{"compound": "polar Pca2₁ phase of ZrO2 with 3.12 cat.% Zn and 3.12 cat.% Mo", "system": "zero external stress, random alloy modelled by one Zr30ZnMoO64 SQS", "method": "r2SCAN+rVV10", "average AIM (Bader) charge of Zn [e]": 1.41, "average AIM (Bader) charge of Zr [e]": 2.69, "average AIM (Bader) charge of Mo [e]": 2.85, "average AIM (Bader) charge of O [e]": -1.33}
{"compound": "Hf0.5Zr0.5O2 (polar orthorhombic Pca2₁) doped with Zn on 3.12% of the cation sublattice and charge-balanced by vacancies on 1.56% of O sites", "system": "(111) film, -2% biaxial strain, one Zr16Hf15ZnO63 SQS", "method": "r2SCAN+rVV10", "average AIM (Bader) charge of Zn [e]": 1.37, "average AIM (Bader) charge of Hf [e]": 2.72, "average AIM (Bader) charge of Zr [e]": 2.69, "average AIM (Bader) charge of O [e]": -1.35}
{"compound": "layered hexagonal (held flat) ZnO with Be on 16.7% of the cation sites", "system": "stress-free, one quasi-random Zn40Be8O48 cell", "method": "r2SCAN+rVV10", "average AIM (Bader) charge of Zn [e]": 1.31, "average AIM (Bader) charge of Be [e]": 1.77, "average AIM (Bader) charge of O [e]": -1.38}
{"compound": "Be-doped wurtzite Zn0.67Mg0.33O with Be on 16.7% of cation sites", "system": "zero external stress, random alloy modelled by one Zn24Mg16Be8O48 SQS", "method": "r2SCAN+rVV10", "average AIM (Bader) charge of Zn [e]": 1.27, "average AIM (Bader) charge of Mg [e]": 1.73, "average AIM (Bader) charge of Be [e]": 1.77, "average AIM (Bader) charge of O [e]": -1.51}
{"compound": "lithium- and boron-codoped wurtzite ZnO, with 16.7% and 16.7% of cation sites occupied, respectively", "system": "zero external stress, random alloy modelled by one Zn32Li8B8O48 SQS", "method": "r2SCAN+rVV10", "average AIM (Bader) charge of Zn [e]": 1.30, "average AIM (Bader) charge of Li [e]": 0.89, "average AIM (Bader) charge of B [e]": 2.42, "average AIM (Bader) charge of O [e]": -1.42}
{"compound": "rock salt ZnO with uncompensated vacancies on 4.17% of the O sites", "system": "stress-free, Zn48O46 cell", "method": "r2SCAN+rVV10", "average AIM (Bader) charge of Zn [e]": 1.28, "average AIM (Bader) charge of O [e]": -1.33}
{"compound": "wurtzite ZnO with Li on 25% of the cation sites and In on 25% of the cation sites", "system": "stress-free, one quasi-random Zn24Li12In12O48 cell", "method": "r2SCAN+rVV10", "average AIM (Bader) charge of Zn [e]": 1.27, "average AIM (Bader) charge of Li [e]": 0.89, "average AIM (Bader) charge of In [e]": 1.85, "average AIM (Bader) charge of O [e]": -1.32}
{"compound": "rock salt ZnO with Mg on 25% of the cation sites", "system": "stress-free, one quasi-random Zn36Mg12O48 cell", "method": "r2SCAN+rVV10", "average AIM (Bader) charge of Zn [e]": 1.33, "average AIM (Bader) charge of Mg [e]": 1.75, "average AIM (Bader) charge of O [e]": -1.43}
{"compound": "Y-doped rocksalt Zn0.67Mg0.33O with Y on 8.33% of cation sites and charge-compensating cation vacancies on 4.17%", "system": "zero external stress, random alloy modelled by one Zn26Mg16Y4O48 SQS", "method": "r2SCAN+rVV10", "average AIM (Bader) charge of Zn [e]": 1.31, "average AIM (Bader) charge of Mg [e]": 1.75, "average AIM (Bader) charge of Y [e]": 2.16, "average AIM (Bader) charge of O [e]": -1.47}
{"compound": "lithium- and aluminum-codoped wurtzite ZnO, with 4.17% and 4.17% of cation sites occupied, respectively", "system": "zero external stress, random alloy modelled by one Zn44Li2Al2O48 SQS", "method": "r2SCAN+rVV10", "average AIM (Bader) charge of Zn [e]": 1.29, "average AIM (Bader) charge of Li [e]": 0.89, "average AIM (Bader) charge of Al [e]": 2.56, "average AIM (Bader) charge of O [e]": -1.32}
{"compound": "zinc blende ZnO with Mg on 66.7% of the cation sites", "system": "stress-free, one quasi-random Mg32Zn16O48 cell", "method": "r2SCAN+rVV10", "average AIM (Bader) charge of Zn [e]": 1.25, "average AIM (Bader) charge of Mg [e]": 1.73, "average AIM (Bader) charge of O [e]": -1.57}
{"compound": "non-polar Pbcn phase of Hf0.5Zr0.5O2 with 3.12% of the cations replaced by Zn and 1.56% of the O sites vacant for charge compensation", "system": "zero external stress, random alloy modelled by one Zr16Hf15ZnO63 SQS", "method": "r2SCAN+rVV10", "average AIM (Bader) charge of Zn [e]": 1.37, "average AIM (Bader) charge of Hf [e]": 2.73, "average AIM (Bader) charge of Zr [e]": 2.70, "average AIM (Bader) charge of O [e]": -1.36}
{"compound": "ZnO, layered hexagonal, buckling suppressed by constraint, Ca dopant on 8.33% of cation sites", "system": "zero external stress, random alloy modelled by one Zn44Ca4O48 SQS", "method": "r2SCAN+rVV10", "average AIM (Bader) charge of Zn [e]": 1.30, "average AIM (Bader) charge of Ca [e]": 1.52, "average AIM (Bader) charge of O [e]": -1.32}
{"compound": "Mg-doped wurtzite ZnO with Mg on 33.3% of cation sites", "system": "(0001) film, +1% biaxial strain, one Zn32Mg16O48 SQS", "method": "r2SCAN+rVV10", "average AIM (Bader) charge of Zn [e]": 1.28, "average AIM (Bader) charge of Mg [e]": 1.74, "average AIM (Bader) charge of O [e]": -1.43}
{"compound": "lithium- and scandium-codoped wurtzite ZnO, with 16.7% and 16.7% of cation sites occupied, respectively", "system": "zero external stress, random alloy modelled by one Zn32Li8Sc8O48 SQS", "method": "r2SCAN+rVV10", "average AIM (Bader) charge of Zn [e]": 1.28, "average AIM (Bader) charge of Li [e]": 0.89, "average AIM (Bader) charge of Sc [e]": 2.03, "average AIM (Bader) charge of O [e]": -1.34}
{"compound": "wurtzite Zn0.67Mg0.33O:La with 12.5% cation-site substitution and 6.25% of cation sites vacant for charge compensation", "system": "zero external stress, random alloy modelled by one Zn23Mg16La6O48 SQS", "method": "r2SCAN+rVV10", "average AIM (Bader) charge of Zn [e]": 1.26, "average AIM (Bader) charge of Mg [e]": 1.74, "average AIM (Bader) charge of La [e]": 2.07, "average AIM (Bader) charge of O [e]": -1.44}
{"compound": "zinc blende Zn0.67Mg0.33O with uncompensated vacancies on 6.25% of the O sites", "system": "zero external stress, random alloy modelled by one Zn32Mg16O45 SQS", "method": "r2SCAN+rVV10", "average AIM (Bader) charge of Zn [e]": 1.14, "average AIM (Bader) charge of Mg [e]": 1.73, "average AIM (Bader) charge of O [e]": -1.43}
{"compound": "ZnO with the flat-layer hexagonal structure, held unbuckled", "system": "coherent with the wurtzite (0001) plane under -2% biaxial strain", "method": "r2SCAN+rVV10", "average AIM (Bader) charge of Zn [e]": 1.30, "average AIM (Bader) charge of O [e]": -1.30}
{"compound": "ZnO, layered hexagonal, buckling suppressed by constraint, Mg dopant on 16.7% of cation sites", "system": "epitaxially strained to the (0001) plane of the wurtzite phase at -2% biaxial strain, single Zn40Mg8O48 SQS", "method": "r2SCAN+rVV10", "average AIM (Bader) charge of Zn [e]": 1.28, "average AIM (Bader) charge of Mg [e]": 1.74, "average AIM (Bader) charge of O [e]": -1.35}
{"compound": "Mg-doped wurtzite ZnO with Mg on 50% of cation sites", "system": "(0001) film, -3% biaxial strain, one Zn24Mg24O48 SQS", "method": "r2SCAN+rVV10", "average AIM (Bader) charge of Zn [e]": 1.27, "average AIM (Bader) charge of Mg [e]": 1.73, "average AIM (Bader) charge of O [e]": -1.50}
{"compound": "Zn-doped tetragonal (P42/nmc) Hf0.5Zr0.5O2 with Zn on 9.38% of cation sites and compensating vacancies on 4.69% of O sites", "system": "zero external stress, random alloy modelled by one Zr15Hf14Zn3O61 SQS", "method": "r2SCAN+rVV10", "remark": "the tetragonal cell is distorted, and is tetragonal only on average", "average AIM (Bader) charge of Zn [e]": 1.36, "average AIM (Bader) charge of Hf [e]": 2.73, "average AIM (Bader) charge of Zr [e]": 2.69, "average AIM (Bader) charge of O [e]": -1.35}
{"compound": "lithium- and boron-codoped wurtzite ZnO, with 8.33% and 8.33% of cation sites occupied, respectively", "system": "zero external stress, random alloy modelled by one Zn40Li4B4O48 SQS", "method": "r2SCAN+rVV10", "average AIM (Bader) charge of Zn [e]": 1.29, "average AIM (Bader) charge of Li [e]": 0.89, "average AIM (Bader) charge of B [e]": 2.41, "average AIM (Bader) charge of O [e]": -1.35}
{"compound": "halite-type ZnO with magnesium replacing 58.3% of the host cations", "system": "zero external stress, random alloy modelled by one Mg28Zn20O48 SQS", "method": "r2SCAN+rVV10", "average AIM (Bader) charge of Zn [e]": 1.32, "average AIM (Bader) charge of Mg [e]": 1.75, "average AIM (Bader) charge of O [e]": -1.57}
{"compound": "h-BN-like Zn0.67Mg0.33O with 12.5% Ga and 6.25% compensating vacancies on the cation sublattice, constrained to be planar", "system": "zero external stress, random alloy modelled by one Zn23Mg16Ga6O48 SQS", "method": "r2SCAN+rVV10", "average AIM (Bader) charge of Zn [e]": 1.31, "average AIM (Bader) charge of Mg [e]": 1.74, "average AIM (Bader) charge of Ga [e]": 1.94, "average AIM (Bader) charge of O [e]": -1.45}